When Ba- and W-codoped o-Hf0.5Zr0.5O2 (Pca2₁), Ba at 3.12% and W at 3.12% of the cation sublattice (fully relaxed (zero stress), one Hf15Zr15BaWO64 SQS realization, single ferroelectric domain, Voigt axes 1 ∥ long lattice vector and 3 ∥ P counted from fluorite) is calculated with DFT-HSE06 (remark: not checked against measurements), the C11 is 222 GPa, the C22 is 368 GPa, the C33 is 355 GPa, the C23 is 117 GPa, the C13 is 51 GPa and the C12 is 88 GPa.
We ran DFT (LDA) on Pca2₁ Hf0.5Zr0.5O2 with 6.25% La on cation sites and 3.12% Cl on anion sites (fully relaxed (zero stress), one Hf15Zr15La2O62Cl2 SQS realization, single ferroelectric domain, Voigt axes 1 ∥ long lattice vector and 3 ∥ P counted from fluorite) (remark: not checked against measurements) and found that its C11 is 375 GPa, its C22 is 356 GPa, its C33 is 341 GPa, its C23 is 124 GPa, its C13 is 115 GPa and its C12 is 159 GPa.
When wurtzite-structure GaN containing 16.7 at.% magnesium and 16.7 at.% tin relative to total cations (σ = 0, monodomain, single SQS configuration, Ga32Mg8Sn8N48) is calculated with DFT-HSE06 (remark: not checked against measurements), the C11 is 308 GPa, the C12 is 120 GPa, the C13 is 93 GPa, the C33 is 316 GPa and the C44 is 84 GPa.
We ran DFT-PBEsol on wurtzite AlN with Sr on 25% of the cation sites and Ge on 25% of the cation sites (stress-free, one quasi-random Al24Sr12Ge12N48 cell, single domain) (remark: not checked against measurements) and found that its C11 is 221 GPa, its C12 is 109 GPa, its C13 is 84 GPa, its C33 is 234 GPa and its C44 is 65 GPa.
When Pca21-phase HfO2 with magnesium on 3.12% of its cation sites, 1.56% of its O sites vacant to compensate and a further 3.12% vacant without compensation (fully relaxed (zero stress), one Hf31MgO61 SQS realization, single ferroelectric domain, Voigt axes 1 ∥ long lattice vector and 3 ∥ P counted from fluorite) is calculated with DFT-PBEsol (remark: not checked against measurements), the C11 is 361 GPa, the C22 is 369 GPa, the C33 is 364 GPa, the C23 is 126 GPa, the C13 is 114 GPa and the C12 is 144 GPa.
When polar orthorhombic (Pca21) Hf0.5Zr0.5O2 with Al on 6.25% of the cation sites and F on 3.12% of the anion sites (stress-free, one quasi-random Hf15Zr15Al2O62F2 cell, single domain, axis 1 the long one and 3 along the polarization as counted from fluorite) is calculated with DFT-PBEsol (remark: not checked against measurements), the C11 is 328 GPa, the C22 is 373 GPa, the C33 is 372 GPa, the C23 is 128 GPa, the C13 is 99 GPa and the C12 is 128 GPa.
We ran DFT-r2SCAN on wurtzite ZnO containing 25 at.% calcium relative to total cations ((0001) film, biaxial strain ε = +3%, one Zn36Ca12O48 quasirandom cell, no domain walls) (remark: not checked against measurements) and found that its C11 is 166 GPa, its C12 is 102 GPa, its C13 is 90 GPa, its C33 is 117 GPa and its C44 is 45 GPa.
We ran DFT-PBEsol on Al- and V-codoped o-ZrO2 (Pca2₁), Al at 3.12% and V at 3.12% of the cation sublattice (fully relaxed (zero stress), one Zr30AlVO64 SQS realization, single ferroelectric domain, Voigt axes 1 ∥ long lattice vector and 3 ∥ P counted from fluorite) (remark: not checked against measurements) and found that its C11 is 306 GPa, its C22 is 356 GPa, its C33 is 360 GPa, its C23 is 122 GPa, its C13 is 98 GPa and its C12 is 121 GPa.
We ran DFT (LDA) on polar orthorhombic (Pca21) Hf0.5Zr0.5O2 with Al on 6.25% of the cation sites and H on 3.12% of the anion sites (stress-free, one quasi-random Hf15Zr15Al2O62H2 cell, single domain, axis 1 the long one and 3 along the polarization as counted from fluorite) (remark: not checked against measurements) and found that its C11 is 381 GPa, its C22 is 392 GPa, its C33 is 386 GPa, its C23 is 137 GPa, its C13 is 127 GPa and its C12 is 155 GPa.
When Ca- and Ta-codoped o-HfO2 (Pca2₁), Ca at 6.25% and Ta at 12.5% of the cation sublattice (fully relaxed (zero stress), one Hf26Ta4Ca2O64 SQS realization, single ferroelectric domain, Voigt axes 1 ∥ long lattice vector and 3 ∥ P counted from fluorite) is calculated with DFT-r2SCAN (remark: not checked against measurements; the atoms moved further after the cell was relaxed, which leaves some stress), the C11 is 345 GPa, the C22 is 391 GPa, the C33 is 378 GPa, the C23 is 127 GPa, the C13 is 98 GPa and the C12 is 132 GPa.
When vacancy-compensated Eu-doped Pca2₁ ZrO2, Eu on 6.25% of cation sites and vacancies on 1.56% of O sites (fully relaxed (zero stress), one Zr30Eu2O63 SQS realization, single ferroelectric domain, Voigt axes 1 ∥ long lattice vector and 3 ∥ P counted from fluorite) is calculated with DFT-r2SCAN (remark: not checked against measurements), the C11 is 335 GPa, the C22 is 376 GPa, the C33 is 382 GPa, the C23 is 132 GPa, the C13 is 109 GPa and the C12 is 136 GPa.
When wurtzite Zn0.67Mg0.33O doped with In (4.17% of cation sites), charge-compensated by cation vacancies (2.08% of cation sites) (σ = 0, monodomain, single SQS configuration, Zn29Mg16In2O48) is calculated with r2SCAN+rVV10 (remark: not checked against measurements), the C11 is 197 GPa, the C12 is 120 GPa, the C13 is 102 GPa, the C33 is 159 GPa and the C44 is 43 GPa.
We ran DFT-HSE06 on wurtzite ZnS containing 50 at.% cadmium relative to total cations (σ = 0, monodomain, single SQS configuration, Zn24Cd24S48) (remark: not checked against measurements) and found that its C11 is 100 GPa, its C12 is 52 GPa, its C13 is 43 GPa, its C33 is 113 GPa and its C44 is 21 GPa.
When polar orthorhombic (Pca21) ZrO2 with Pr on 12.5% of the cation sites and compensating vacancies on 3.12% of the O sites (stress-free, one quasi-random Zr28Pr4O62 cell, single domain, axis 1 the long one and 3 along the polarization as counted from fluorite) is calculated with DFT-HSE06 (remark: not checked against measurements; the polar phase is strongly distorted), the C11 is 279 GPa, the C22 is 386 GPa, the C33 is 370 GPa, the C23 is 128 GPa, the C13 is 80 GPa and the C12 is 108 GPa.
We ran DFT-PBEsol on Pca21-phase ZrO2 with magnesium on 3.12% of its cation sites, 1.56% of its O sites vacant to compensate and a further 1.56% vacant without compensation (fully relaxed (zero stress), one Zr31MgO62 SQS realization, single ferroelectric domain, Voigt axes 1 ∥ long lattice vector and 3 ∥ P counted from fluorite) (remark: not checked against measurements) and found that its C11 is 344 GPa, its C22 is 355 GPa, its C33 is 351 GPa, its C23 is 122 GPa, its C13 is 110 GPa and its C12 is 139 GPa.
We ran DFT-r2SCAN on polar orthorhombic (Pca21) HfO2 with La on 12.5% of the cation sites, Si on 6.25% of the cation sites and compensating vacancies on 3.12% of the O sites (stress-free, one quasi-random Hf26La4Si2O62 cell, single domain, axis 1 the long one and 3 along the polarization as counted from fluorite) (remark: not checked against measurements) and found that its C11 is 285 GPa, its C22 is 342 GPa, its C33 is 328 GPa, its C23 is 128 GPa, its C13 is 93 GPa and its C12 is 131 GPa.